1. Nb2CAs MAX phase (P63/mmc): PBEsol formation energy from the elements -0.74 eV per atom
2. InSb3Se3Te3 (#8): LDA (remark: doubtful: it includes the strain energy of another functional's geometry) formation energy from the elements -0.15 eV per atom
3. ordered In0.8Al0.2Sb (#160): PBEsol formation energy from the elements -0.07 eV per atom
4. GeO (Cmce): r2SCAN (remark: doubtful: it includes the strain energy of another functional's geometry) formation energy from the elements -1.00 eV per atom [measured: GeO (phase not stated): formation enthalpy -62.6 kcal/mol, or -1.36 eV/atom (298.15 K, brown form)]
5. Ca7MnIr2O12 (#155): PBE+U formation energy from the elements -2.63 eV per atom
6. Zr2RhAuSn2 (#160): PW91 (remark: doubtful: it includes the strain energy of another functional's geometry) formation energy from the elements -0.73 eV per atom
7. ordered InAs0.75Sb0.25 (#38): PBEsol (remark: doubtful: it includes the strain energy of another functional's geometry) formation energy from the elements -0.14 eV per atom
8. CoNiSi2 (#99): PBE (remark: doubtful: it includes the strain energy of another functional's geometry) formation energy from the elements -0.41 eV per atom
9. Nb5MoN6 (#38): rev-vdW-DF2 (remark: doubtful: it includes the strain energy of another functional's geometry) formation energy from the elements -1.19 eV per atom
10. Ga5AlN4As2 (P3m1): r2SCAN formation energy from the elements -0.33 eV per atom
11. Ca2OCl2 (#65): PBEsol formation energy from the elements -2.51 eV per atom
12. ordered HgS0.625Se0.375 (#156): PET-OMat-S (machine-learned potential) formation energy from the elements -0.14 eV per atom
13. CSiO4 (#216): r2SCAN formation energy from the elements -1.81 eV per atom
14. Sn3S2Se4 (#12), C2/m order with 56% unlike pairs: PET-OMat-S+D3(BJ) (machine-learned potential) formation energy from the elements -0.43 eV per atom
15. ordered Ta0.5Nb0.5P (#7), Pc order with 38% unlike pairs: LAK (remark: doubtful: it includes the strain energy of another functional's geometry) formation energy from the elements -0.98 eV per atom
16. ordered In0.5Ga0.5As (#59): PBEsol formation energy from the elements 0.02 eV per atom
17. HfSiC2 (#156): PET-OMat-S (machine-learned potential) formation energy from the elements -0.12 eV per atom
18. NbWHf2Ge8 (Pmmm): PET-OMAD-S (machine-learned potential) formation energy from the elements -0.30 eV per atom
19. RbCoAsO4 (#33): PBE+U formation energy from the elements -1.82 eV per atom
20. PbZn2S2Se (P3m1): PBE formation energy from the elements -0.57 eV per atom
21. Sr2MgB2Se6 (#12): r2SCAN (remark: doubtful: it includes the strain energy of another functional's geometry) formation energy from the elements -1.13 eV per atom
22. Pd2LiAg3H4 (#38): r2SCAN (remark: doubtful: it includes the strain energy of another functional's geometry) formation energy from the elements -0.05 eV per atom
23. Al5Sb3As2 (I-4m2): PET-MAD-S 1.6 (machine-learned potential) formation energy from the elements -0.37 eV per atom
24. GeAs2S2Te2 (I-4m2): r2SCAN formation energy from the elements 0.13 eV per atom
25. ordered GaP0.5Sb0.5 (#115), P-4m2 order with 33% unlike pairs: r2SCAN formation energy from the elements -0.30 eV per atom
26. AuAgSn2 (Pmma): r2SCAN (remark: doubtful: it includes the strain energy of another functional's geometry) formation energy from the elements -0.03 eV per atom
27. TiSiC2 (#160): TPSS formation energy from the elements -0.18 eV per atom
28. CsKPdBr4 (#47): PET-MAD-S 1.6 (machine-learned potential) formation energy from the elements -1.48 eV per atom
29. LiAgB2C2 (#44): SCAN (remark: doubtful: it includes the strain energy of another functional's geometry) formation energy from the elements -0.02 eV per atom
30. Al2PSb (R-3m): PBEsol formation energy from the elements -0.17 eV per atom
31. TaSi2CGe2 (#156): PBE (remark: doubtful: it includes the strain energy of another functional's geometry) formation energy from the elements 0.28 eV per atom
32. SbGaSeTe2 (R3m): LDA formation energy from the elements -0.20 eV per atom